- VAu7Cu8 (C2/m), far pair: PBEsol (remark: doubtful) defect pairing energy (negative when pairing is favourable) -0.188 eV
- TiTaAlC (P-6m2): LDA density of states N(E) averaged over approximately E_F ± 0.4 eV 0.346 states/eV per atom
- Ba2Ti2O5 (P4/mmm), Mn substituting for Ti, 1 in 8: r2SCAN density of states N(E) averaged over approximately E_F ± 0.4 eV 0.240 states/eV per atom, degree of spin polarisation around E_F -32.65 %, total spin magnetic moment of the cell 1.044 Bohr magnetons, maximum site-projected spin moment 4.137 Bohr magnetons
- Cu-In-Sn compound CuInSn, (101)-cut slab, roughly 11 Å in thickness, corresponding to a {111} face of the cubic parent: r2SCAN theoretical VBM–CBM gap 0.00 eV
- (11-20)-oriented trigonal Cd2MgSe2Te surface (P3m1), 6.6 Å thick: PBEsol conduction band minimum below the vacuum level 3.83 eV
- monoclinic ReS2Se2W (Cm), 2D sheet, 1-layer-thick film: r²SCAN+D3(BJ) mean nearest-neighbor separation 2.426 Å, vertical height h between the lowest and highest atoms 3.434 Å, lattice constant a 3.198 Å, b lattice parameter 5.628 Å
- monoclinic MgZnSn3O8 (magnesium zinc tin oxide) (Cm), V_{O}^0 (site 1 of 6), pure-element reservoirs, 26-atom supercell: HSE06 (remark: doubtful: it includes the strain energy of another functional's geometry) E_f 4.22 eV
- tetragonal Zr-Ru-Co compound Zr5RuCo4 (P4/mmm): PBEsol density of states N(E) averaged over approximately E_F ± 0.2 eV 0.998 states/eV per atom, Voigt–Reuss–Hill shear modulus 48.49 GPa, Young's modulus (Voigt–Reuss–Hill average) 131.2 GPa, elastic stiffness coefficient c11 230.9 GPa, elastic stiffness coefficient c12 98.15 GPa, elastic stiffness coefficient c13 117.2 GPa
- rhombohedral KBOC (K3B6O10Cl) (R3m), V_{B}^0 (3-fold site), 60-atom simulation cell: r2SCAN total spin magnetic moment of the cell 1 Bohr magnetons, maximum site-projected spin moment 0.633 Bohr magnetons
- Na3NbSe4 (I-43m), neutral Se vacancy, 32-atom cell, from the pure elements: r²SCAN+D3(BJ) (remark: doubtful: it includes the strain energy of another functional's geometry) E_f 3.79 eV
- orthorhombic barium manganese fluoride (BaMnF4) (Cmc2_1), Ni_{Mn}, site fraction 1/4: r²SCAN+rVV10 (remark: not the ground state) total spin magnetic moment of the cell 17 Bohr magnetons, maximum site-projected spin moment 4.391 Bohr magnetons
- Ga2Mg2S2Se3, 2D sheet: PBEsol conduction band minimum below the vacuum level 4.02 eV
- Zr2TiGeO8 (Cmm2), neutral Ge-on-Zr antisite (site 1 of 2), 24-atom cell: PBEsol theoretical widest band gap in the vicinity of the Fermi level 1.999 eV, theoretical E_gap (HOMO-LUMO) 1.999 eV
- hexagonal Hf-Zr compound HfZr2 (P6/mmm), Hf_{i}^0, Zr-rich limit, 36-atom supercell: HSE06 (remark: doubtful: it includes the strain energy of another functional's geometry) E_f 5.21 eV
- PdAu6Sn (P-6m2), neutral Au vacancy (site 2 of 2), 24-atom cell, from the pure elements: r²SCAN+SOC (remark: doubtful: it includes the strain energy of another functional's geometry) E_f 0.40 eV
- (110)-oriented cubic Sr-Ca-Pt-Au compound SrCaPtAu surface (F-43m), 7.6 Å thick: r2SCAN surface formation energy 0.67 J m-2
- CsK2Au2, (100) film, about 10 Å thick (on the ordered crystal's own axes), with Na for the outermost K: N12 theoretical VBM–CBM gap 0.00 eV
- Ni2CuSn (P4/mmm), neutral Cu-on-Sn antisite, 32-atom cell, from the pure elements: HSE06 (remark: doubtful: it includes the strain energy of another functional's geometry) E_f 0.86 eV
- rhombohedral Zr3TiSe8 (zirconium titanium selenide) (R-3m), 2D sheet, 1-layer-thick film: rVV10 formation energy -1.14 eV/atom
- tetragonal Cr-Ru compound Cr8Ru (I4/mmm): PBEsol lowest q = 0 optical phonon frequency ν_opt (minus sign if imaginary) 158.6 cm-1
- cubic MgRuIrGe (magnesium ruthenium iridium germanide) (F-43m), Ru_{Ir}^0, 32-atom simulation cell: revTPSS density of states N(E) averaged over approximately E_F ± 0.4 eV 0.518 states/eV per atom
- monoclinic MgSSe3Zn3 (Cm), Au_{Mg}, site fraction 1/4: mBEEF (remark: doubtful: the moment doesn't fit the electron count, so bands are partly filled on this k-mesh) total spin magnetic moment of the cell 0.554 Bohr magnetons, maximum site-projected spin moment 0.144 Bohr magnetons
- WAs2 (C2/m), Zn substituting for W, 1 in 12: r2SCAN density of states N(E) averaged over approximately E_F ± 0.4 eV 0.371 states/eV per atom
- Zr3CoNi2Al3 (P-62m): HSE06 density of states N(E) averaged over approximately E_F ± 0.4 eV 0.451 states/eV per atom
- Sc2Zr6SO (Fm-3m): r2SCAN density of states N(E) averaged over approximately E_F ± 0.4 eV 0.693 states/eV per atom, Voigt–Reuss–Hill shear modulus 59.15 GPa, Young's modulus (Voigt–Reuss–Hill average) 151.3 GPa, formation energy referenced to the Pm-3m phases of ScZr3O and ScZr3S -60.74 meV/atom, Poisson's ratio (Voigt–Reuss–Hill average) 0.279, longitudinal acoustic velocity (polycrystalline average) 5.968 km/s
- orthorhombic Ti-Nb-W-Al compound TiNbW2Al12 (Pmmm), V_{Al}^0 (site 1 of 6), pure-element reservoirs, 32-atom supercell: PET-OMat-S (machine-learned potential) E_f 1.19 eV
- orthorhombic NbTe5 (niobium telluride) (Cmcm): rVV10 bulk modulus K 24 GPa
- tetragonal As4BeGe2Zn (I-42m): r2SCAN formation energy -0.23 eV/atom
- orthorhombic Co-Cu-Pd compound CoCu5Pd3 (Imm2): PBEsol mean nearest-neighbour (NN) distance of copper for a coordination number of 12 2.603 Å
- HfMnPd6 (P4/mmm), Li substituting for Pd (next to 4 Hf and 8 Pd), 1 in 24: PBEsol+DMFT maximum long-time d-shell magnetic moment in the paramagnetic phase 4.146 Bohr magnetons, maximum equal-time d-shell moment 4.217 Bohr magnetons
- D022 vanadium trialuminide (I4/mmm), Ag_{Al} (site 1 of 2), site fraction 1/27: HISS density of states N(E) averaged over approximately E_F ± 0.4 eV 0.307 states/eV per atom
- (11-20)-oriented trigonal Co-Ni-Cu compound Co4NiCu surface (P3m1), 6.1 Å thick: SOGGA net magnetic moment μ 1.27 Bohr magnetons per atom